{"formula": "atomic Br adsorbed on Al-terminated D023-ZrAl3(110)", "xc": "rev-vdW-DF2", "nearest surface Al distance from adsorbate Br [Å]": 2.55}